Simulation summary

When nitrogen substituting for oxygen in amorphous InGaZnO4 with a low density of 4.75 g/cm³ (where the host O had one 1.82 Å bond to Ga and two bonds to In of 2.15 and 2.16 Å) is calculated with HSE06 (relaxed in HSE06) (remark: a learned potential made the glass; not checked against measurements, and a related check on crystals missed; one site in one model), the transition level below conduction band (+1/0) is 1.87 eV, the transition level below conduction band (0/-1) is 0.83 eV, the transition level above valence band (+1/-1) is 1.41 eV, the transition level above valence band (+1/0) is 0.89 eV and the transition level above valence band (0/-1) is 1.93 eV.